First-principles data

Q: What does SOGGA give for the (11-20) surface of LaNiO6I (space group P312) (5.2 Å film)?
A: The computed energy band gap is 0.00 eV.

Q: What does PBEsol+DMFT give for the (101) surface of FeZn intermetallic (space group P4/mmm) (10.5 Å film)?
A: The computed energy band gap is 0.00 eV.